DFT results

According to PBEsol, BaRhAl2 (R-3m) has a density of states within about 0.2 eV of the Fermi energy of 0.758 states/eV per atom, an avg. Fermi velocity v$_{F}$ of 4.950 10⁵ m/s, a polycrystalline shear modulus in the Voigt-Reuss-Hill approximation of 30.87 GPa, a Young's modulus E in the Hill approximation of 79.17 GPa, a stiffness matrix element C11 of 143.1 GPa and a stiffness matrix element C12 of 42.73 GPa.